Formula & Space group & System & Theory & Remark & Substitutional energy [eV] \\
\hline
AsSe2 & No. 12 & Sb on the Se site (site 3 of 4), 1 in every 24 substituted & PET-OMAD-S+D3(BJ) (machine-learned potential) & - & 0.52 \\
W2MoVSe8 & No. 25 & Sb on the W site (site 2 of 2), 1 in every 4 substituted & PET-MAD-S 1.6 (machine-learned potential) & doubtful: it includes the strain energy of another functional's geometry & 4.12 \\
zircon GdVO4 & - & Sr on the Gd site, 1 in every 6 substituted & vdW-DF2 & doubtful: it includes the strain energy of another functional's geometry & 3.91 \\
RuPt12Pd3 & No. 123 & Co on the Pt site (site 3 of 5), 1 in every 24 substituted & r2SCAN meta-GGA & doubtful & -0.29 \\
Sr5InGe2 & No. 69 & Pb on the In site, 1 in every 4 substituted & r²SCAN+rVV10 & - & -0.93 \\
NbSnS2Se2 & No. 164 & In on the Sn site, 1 in every 4 substituted & rVV10 & - & -0.01 \\
Hf2Zr5TaN8 & No. 1 & O on the N site (site 8 of 8), 1 in every 16 substituted & MACE-MPA-0 (machine-learned potential) & - & -1.62 \\
C15 NbCo2 & Fd-3m & Be substituting for Co, 1 in 16 & rev-vdW-DF2 & doubtful: it includes the strain energy of another functional's geometry & -0.47 \\
Cd3SbBr3 & No. 6 & Ga on the Cd site (site 1 of 3), 1 in every 12 substituted & HSE06 hybrid DFT & doubtful & 1.49 \\
ordered Ga0.875Al0.125Se0.75S0.25 & No. 156 & Te on the S site (next to 3 Ga), 1 in every 6 substituted & r²SCAN+D3(BJ) & - & 0.81 \\
BaSi2 & P6/mmm & Li substituting for Si, 1 in 24 & HSE06 hybrid DFT & - & -1.16 \\
K2SnZrSe4 & No. 10 & Hf on the Zr site, 1 in every 4 substituted & mBEEF & - & 0.31 \\
Mg2TaPd9 & No. 123 & Cd on the Mg site, 1 in every 8 substituted & HSE06 hybrid DFT & - & 0.81 \\
CaScNi2Al4 & No. 38 & Cd on the Ca site, 1 in every 4 substituted & PET-OMat-S (machine-learned potential) & - & 0.75 \\
AuAg3 & No. 139 & Hg on the Au site, 1 in every 8 substituted & HSE06 hybrid DFT & doubtful & -0.02 \\
BaZn2AlSn & No. 107 & In on the Al site, 1 in every 5 substituted & r2SCAN meta-GGA & - & -0.31 \\